Calculated properties

r²SCAN+U run on inverse spinel MgGa2O4 (Imma) finished: density = 5.35 g/cm³ [expt.: MgGa2O4 (spinel, Fd-3m): density = 5.298 g/cm³ (X-ray density)]
r²SCAN run on Au1 P1 Si1 (R3m) finished: density = 6.97 g/cm³, energy above competing phases = -117 meV/atom, cohesive energy = 4.06 eV/atom
r²SCAN+rVV10 run on Cd1 Cl4 Na2 (Pbam) finished: density = 3.10 g/cm³, energy above competing phases = 3 meV/atom, cohesive energy = 3.10 eV/atom
r²SCAN+rVV10 run on norbergite (Mg3SiO4F2) finished: density = 3.23 g/cm³, energy above competing phases = -5 meV/atom, cohesive energy = 5.71 eV/atom [expt.: density = 3.194 g/cm³ (fluor-norbergite, X-ray density)]
r²SCAN run on SmGaGe (P3m1) finished: density = 7.45 g/cm³, energy above competing phases = -8 meV/atom, states at Fermi level = 0.11 per eV per atom
r²SCAN run on HfWO4 (P-1) finished: density = 10.20 g/cm³, cohesive energy = 7.12 eV/atom
r²SCAN run on Bi4 Li1 Nb3 O14 (C2/c) finished: density = 7.44 g/cm³, energy above competing phases = -8 meV/atom, cohesive energy = 5.37 eV/atom
r²SCAN run on shandite-type Pd3Pb2S2 finished: density = 9.09 g/cm³, energy above competing phases = 9 meV/atom, cohesive energy = 3.89 eV/atom, states at Fermi level = 0.26 per eV per atom [expt.: Pd3Pb2S2 (laflammeite, monoclinic): density = 9.41 g/cm³ (natural mineral, calculated from X-ray cell)]
r²SCAN run on MgWN2 (P63/mmc) finished: density = 10.13 g/cm³, energy above competing phases = -198 meV/atom, cohesive energy = 5.89 eV/atom
rev-vdW-DF2 run on Co3 Se4 (C2/m) finished: density = 7.35 g/cm³, energy above competing phases = 14 meV/atom, states at Fermi level = 0.77 per eV per atom [expt.: Co3 Se4 (bornhardtite, Fd-3m): density = 6.166 g/cm³ (calculated from X-ray cell)]
r²SCAN run on Tm3Zr (P21/m) finished: density = 8.74 g/cm³, energy above competing phases = 41 meV/atom, states at Fermi level = 0.86 per eV per atom
r²SCAN+rVV10 run on chalcopyrite ZnSnP2 (I-42d) finished: density = 4.57 g/cm³, energy above competing phases = -32 meV/atom, cohesive energy = 3.33 eV/atom [expt.: density = 4.53 g/cm³ (chalcopyrite, from lattice constants)]
r²SCAN run on BaBS3 (P21/c) finished: density = 2.89 g/cm³, energy above competing phases = 41 meV/atom, cohesive energy = 4.70 eV/atom
r²SCAN+rVV10 run on Ca2 Ir1 O5 (Pnma) finished: density = 5.94 g/cm³, energy above competing phases = 61 meV/atom, cohesive energy = 5.36 eV/atom
r²SCAN run on Fe3GaAl2 (Pmmm) finished: density = 6.38 g/cm³, energy above competing phases = 47 meV/atom, cohesive energy = 4.17 eV/atom, states at Fermi level = 0.22 per eV per atom
r²SCAN run on La6OsO12 (R-3) finished: density = 6.63 g/cm³, energy above competing phases = 3 meV/atom, cohesive energy = 6.67 eV/atom